formula	case	theory	remark	net Rh growth per cycle (100 °C) [atoms/nm²]	net Rh growth per cycle (200 °C) [atoms/nm²]	net Rh growth per cycle (300 °C) [atoms/nm²]	net Rh growth per cycle (400 °C) [atoms/nm²]
thermal ALD of Rh on Rh(100) from Rh(CH2CHCHCH2)Cp, then NH3	doses: 10 Pa for 2 s then 100 Pa for 10 s, with 5 s purges	a mean-field microkinetic model on r²SCAN+rVV10//rev-vdW-DF2 (worse than guessing on published processes)	this model missed its lab check; the precursor already loosens a ligand as it lands; the model has no sink for the precursor's carbon, so any that stays limits growth; saturation is unsure, as dense layers rebuild the surface; no growth of Rh, with solid C favoured; that may be false, as this functional puts deposition too far uphill	0.00	0.00	0.00	0.044